Co5MnTi2B2 (space group P4/mbm) / r2SCAN meta-GGA / formation energy per atom -0.5 eV per atom
PuScHgO6 (space group P-31c) / r2SCAN meta-GGA / Pu 5f PDOS per atom integrated over occupied states 4.7 / VBM-referenced center of mass of the occupied Pu 5f partial DOS -1.85 eV / O 2p PDOS per atom integrated over occupied states 4.6 / VBM-referenced center of mass of the occupied O 2p partial DOS -2.36 eV